First-principles data

| Formula | Theory | Result |
|---|---|---|
| Pm-3n V3Sn(110) on Ia-3 In2O3(110) | r²SCAN+rVV10 | shortest interatomic distance across the interface 1.77 Å; interfacial dipole shift 0.103 eV |
| Pm-3m LuMg(100) on Fm-3m MgS(100) | r²SCAN+rVV10 | shortest interatomic distance across the interface 2.61 Å; interfacial dipole shift 0.145 eV |
| Pbcn Mo2C(010) on I41/amd TiO2(101) | r²SCAN+rVV10 | shortest interatomic distance across the interface 1.99 Å; interfacial dipole shift -0.939 eV |
| Fm-3m ZrN(100) on Fm-3m LiF(100) | r²SCAN+rVV10 | shortest interatomic distance across the interface 2.25 Å; interfacial dipole shift 0.555 eV |
| LiI(100) (Fm-3m) with an YPt3(111) (Pm-3m) overlayer | r²SCAN+rVV10 | shortest interatomic distance across the interface 2.50 Å; interfacial dipole shift 0.502 eV |
| C(100) (Fd-3m) with a Ti(0001) (P6_3/mmc) overlayer, coincidence cell 4 | r²SCAN+rVV10 | shortest interatomic distance across the interface 2.07 Å; interfacial dipole shift -0.266 eV |
| GaN(111)A (F-43m) with a CaF2(111) (Fm-3m) overlayer, coincidence cell 2 | r²SCAN+rVV10 | shortest interatomic distance across the interface 1.94 Å |
| ZnO(11-20) (P6_3mc) with a NiSi2(110) (Fm-3m) overlayer, coincidence cell 3 | r²SCAN+rVV10 | shortest interatomic distance across the interface 1.75 Å; interfacial dipole shift 0.225 eV |
| Dy2O2Te(103) (I4/mmm) with an Ag(111) (Fm-3m) overlayer | r²SCAN+rVV10 | shortest interatomic distance across the interface 2.36 Å; interfacial dipole shift 0.945 eV |
| PtP2(100) (Pa-3) with a Tm(10-10) (P6_3/mmc) overlayer | r²SCAN+rVV10 | shortest interatomic distance across the interface 2.64 Å; interfacial dipole shift -1.78 eV |
| I4/mcm Hf2Si(101) on Pna21 MgGeN2(010), fit 2 | r²SCAN+rVV10 | shortest interatomic distance across the interface 1.83 Å; interfacial dipole shift 0.0276 eV |
| CdF2(111) (Fm-3m) with a TiIr3(100) (Pm-3m) overlayer, coincidence cell 3 | r²SCAN+rVV10 | shortest interatomic distance across the interface 2.02 Å; interfacial dipole shift 0.349 eV |